Calculated properties

C18H12Cl2N2O4 in P-1 / r2SCAN+rVV10 / magnitude of the Cl quadrupole coupling constant: 67.5 MHz / highest-frequency Cl NQR line: 33.8 MHz
Na2ClF6 in P2_1/c / r2SCAN meta-GGA / magnitude of the Cl quadrupole coupling constant: 101 MHz / highest-frequency Cl NQR line: 50.3 MHz
Cs2AgCuCl4 in Fddd / r2SCAN+rVV10 / magnitude of the Cl quadrupole coupling constant: 12.9 MHz / highest-frequency Cl NQR line: 7.38 MHz
C28H30O2S2 in P-1 / r2SCAN+rVV10 / magnitude of the S quadrupole coupling constant: 26.5 MHz / highest-frequency S NQR line: 13.7 MHz
Cu3Zn in P63/mmc / r2SCAN meta-GGA / magnitude of the Zn quadrupole coupling constant: 0.459 MHz / highest-frequency Zn NQR line: 0.138 MHz
Sr2MgAu3Sn4 in P-4m2 / r2SCAN meta-GGA / magnitude of the Mg quadrupole coupling constant: 4.53 MHz / highest-frequency Mg NQR line: 1.36 MHz
Mo2OF8 in C2/m / r2SCAN+U+rVV10 / magnitude of the O quadrupole coupling constant: 1.63 MHz / highest-frequency O NQR line: 0.443 MHz
MnPd2Cu in P4/mmm / r2SCAN meta-GGA / magnitude of the Pd quadrupole coupling constant: 71.8 MHz / highest-frequency Pd NQR line: 19.6 MHz / electric field gradient Vzz at Cu: -1.62 ×10²¹ V/m² / electric field gradient asymmetry η at the copper nucleus: 0.00 / magnitude of the Cu quadrupole coupling constant: 8.62 MHz / highest-frequency Cu NQR line: 4.31 MHz